Calculated properties

Compound & Space group & System & experimental value & Method & Mean carrier speed at the Fermi energy [10⁵ m/s] & Spin polarization near the Fermi level [%] & Largest atomic spin magnetic moment [μ_B] & Strain energy [meV atom⁻¹] & Uniaxial stress (tension positive) [GPa] \\
\hline
NiFe & P-6m2 & -1.6% uniaxial strain along [1-100] & unstrained Fe0.5Ni0.5 (alloy, Fm-3m): ordered moment 2.6 μB (for Fe, neutron diffraction and magnetometry) & PBEsol & 3.334 & -44.35 & 2.396 & 1.965 & -3.326 \\